Ru3Be17 (Im-3): theory against experiment

Density
- calculated, r²SCAN: 4.21 g/cm³
- expt.: 4.158 g/cm³ (X-ray density)